Calculated properties

r2SCAN+rVV10 predicts that the band of the Si-H stretch of SiH bonded to three Ge (mixed with the Si-H stretch of SiH bonded to two Ge and Si; one mode per cell) on Si0.5Ge0.5(100)-(2×1):H (one H bonded to each dimer atom) (simulation cell of 1.2 nm²) (remark: not checked against measurements; this method's intensities are noisy on Si and Ge, and weak ones by twofold or more; one random arrangement of the alloy) has an integrated IR absorption intensity per cell, polarised along the surface normal of 2.5 km/mol. r2SCAN-D4/SMD//B3LYP-D4 gives Si–Br bond cleavage in SiH3-Br by HF2⁻ in aqueous solution (associative pathway, 3 additional explicit waters, etchant concentration 1 mol/L) (remark: this method missed its lab check) a free energy of the pre-reaction complex with respect to the isolated reactants at 25 °C of 27.7 kJ/mol, a Gibbs energy of the addition intermediate at 25 °C measured from the isolated reactants of -25.2 kJ/mol and a product-complex free energy at 25 °C, referenced to the free reactants of -46.2 kJ/mol. DLPNO-CCSD(T)/CBS//B3LYP-D4 plus ωB97M-V/SMD solvation gives aqueous-phase Si–C scission by OH⁻ in the SiF3-CH(SiH3)2 cluster model of SiC or SiCO (associative pathway, 3 additional explicit waters, etchant concentration 1 mol/L) (remark: this method missed its lab check; no saddle was found, so a constrained structure stands in for it) a relative Gibbs energy of TS1 (Si-O formation, 25 °C, separated reactants taken as zero) of 43.3 kJ/mol. ωB97M-V/SMD//B3LYP-D4 gives the aqueous cleavage of the Si-O bond of Si(OH)2F-OSiH3 (a cluster model of SiO2) by water (helped by NH4⁺) (associative pathway, 3 additional explicit waters, etchant concentration 1 mol/L) (remark: this method missed its lab check; in ωB97M-V/SMD it lies below a neighboring minimum, so is no barrier from that side) a G_rel of the 2nd TS (H transfer, 25 °C, reference: reactants at infinite separation) of 50.2 kJ/mol and a ΔG(separated reactants → H-transfer TS3) at 25 °C of 54.9 kJ/mol.